Simulation summary

With r²SCAN, we obtain for KLiCdO2 (C2/m, #12) an E_f of -1.50 eV atom⁻¹.
Calculations on the (001) face of Rb2Ba2O3 (C2/m, #12) with r²SCAN yield an IP of 1.74 eV.
With r²SCAN, we obtain for the (301) face of LiZnPS4 (I-4, #82) a surface energy σ of 0.33 J/m^2.
Calculations on IrGe4 (P3121, #152) with r2SCAN+rVV10 yield a bulk modulus B0 of 127 GPa.
Calculations on VMnB3 (Cmcm, #63) with r²SCAN yield an E_f of -0.68 eV atom⁻¹.
Calculations on PtVO4 (I41md) with r2SCAN+U yield a magnetic moment per atom of 0.00 Bohr magnetons per atom.
With r²SCAN, we obtain for HgCd2Te3 (Cc, #9) a bulk modulus B0 of 40 GPa.
With r²SCAN, we obtain for the (100) surface of Ba2O(OH)2 (C2/m) a surface energy σ of 0.47 J/m^2.
With r²SCAN, we obtain for Dy3NiSi2 (Pnma, #62) a bulk modulus B0 of 85 GPa.
Calculations on Te2Br2Cl2 (P1) with a photovoltaic cell's simulation (drift-diffusion, with HSE06's gap and AMSET on r2SCAN's bands) yield a power conversion efficiency under 520 nm laser illumination of 43.5 %, a fill factor (FF) under a 520 nm laser of 85 %, a zero-bias spectral responsivity (SR) at a laser wavelength of 520 nm of 396 mA/W and an open-circuit voltage under 520 nm laser illumination of 1.29 V.
With r2SCAN+rVV10, we obtain for Ta3Se2 (I4/mmm, #139) a modulus of rigidity of 46 GPa and a Young's modulus of 116 GPa.
Calculations on SmCrTeO6 (P-31c) with r2SCAN+U yield an atomic volume of 12.7 Å3/atom.
Calculations on the (010) face of Fe8Co2Cu (C2/m, #12) with r²SCAN yield a workfunction of 3.83 eV.
With r²SCAN, we obtain for TmMnGe (P-62m, #189) (remark: 4f moments left out) a magnetic moment per atom of 0.00 Bohr magnetons per atom.
With r²SCAN, we obtain for the (0001) face of Ag6AlF12 (R-3, #148) a workfunction of 6.72 eV.
Calculations on inverse Heusler Fe2NiSi with r²SCAN yield a modulus of rigidity of 94 GPa and a Young's modulus of 246 GPa.
With r2SCAN+rVV10, we obtain for TaTe4 (P4/mcc, #124) a mass per unit volume of 7.80 g cm⁻³, an atomization energy per atom of 3.95 eV atom⁻¹ and a density of states at the Fermi energy of 0.276 per eV per atom.
Calculations on BaY2O2 (I4/mmm, #139) with r²SCAN yield a magnetic moment per atom of 0.00 Bohr magnetons per atom.
Calculations on Li2MgH4 (Cmmm, #65) with r²SCAN yield a mean ΔE for complete H2 loss of 1.28 eV per molecule and a total releasable H2 content by weight of 9.55 %.
With r²SCAN, we obtain for FeGa2Al6 (P-62m, #189) a maximum magnetic moment on an individual atom of 0.93 μ_B, a magnetic polarization J of 0.00 T, an abs(P(EF)) of 0.00 % and a min(E_non-FM) − EFM of -18 meV per magnetic atom.
With r²SCAN, we obtain for cubic spinel CdV2O4 a mass per unit volume of 5.64 g cm⁻³, a signed distance to the hull of all other phases (positive above) of 33 meV per atom and an atomization energy per atom of 5.37 eV atom⁻¹. In experiments on it, the density is 5500 kg/m³.
Calculations on In2GeSe (P-4m2) with HSE06 with spin-orbit coupling yield a difference between the direct and fundamental band gaps (HSE06+SOC) of 0.00 eV and a HSE06 band gap reduction due to spin-orbit coupling of 0.06 eV.
Calculations on Y3GaN (Pm-3m, #221) with r²SCAN yield an atomic volume of 21.2 Å3/atom.
Calculations on MgGeAs2 (I-42d) with r²SCAN yield a bulk modulus B0 of 60 GPa.
With r2SCAN+rVV10, we obtain for wurtzite InP (P63mc) a modulus of rigidity of 33 GPa and a Young's modulus of 86 GPa. Measurements on InP (F-43m) find a shear modulus of 33 GPa and a Young's modulus of 89 GPa.
Calculations on Al2CTe (I-42d, #122) with r2SCAN+rVV10 yield an E_f of -0.26 eV atom⁻¹.
With r²SCAN, we obtain for AlTa7N8 (Fm-3m, #225) a magnetic moment per atom of 0.00 Bohr magnetons per atom.
Calculations on Mg2CdSe3 (Cc, #9) with the Wannier-Mott model (on r2SCAN's masses and permittivity) (remark: by the Wannier-Mott model) yield a lowest singlet exciton binding energy based on G0W0 quasiparticle energies of 0.081 eV.
With r2SCAN+rVV10, we obtain for Ag2I3Cl (P-1, #2) a mass per unit volume of 5.68 g cm⁻³ and an atomization energy per atom of 2.29 eV atom⁻¹.
Calculations on Y6MoO12 (R-3, #148) with HSE yield a theoretical bandgap energy of 3.65 eV.
Calculations on VMn2B4 (Immm) with PBEsol+DMFT at 600 K with a fixed double counting, paramagnetic yield a band gap of the paramagnetic state from DMFT of 0.0 eV, a maximum DMFT instantaneous local moment √⟨m_z²⟩ of 2.37 μ_B and a largest long-time local moment (z component, paramagnetic DMFT) of 1.50 μ_B.
Calculations on Ba(OCN)I (Pnma, #62) with r²SCAN yield a modulus of rigidity of 14 GPa and a Young's modulus of 37 GPa.